When Ca1 O6 W1 Zn2 (R3, No. 146) is calculated with MACE-MPA-0+D3(BJ) (machine-learned potential) (remark: without LO-TO splitting), the highest zone-center phonon frequency is 791 cm-1. When CoPtF6 (R-3) (+0.8% biaxial strain in the (10-10) plane) is calculated with DFT-HSE06 (remark: without LO-TO splitting), the highest zone-center phonon frequency is 628 cm-1.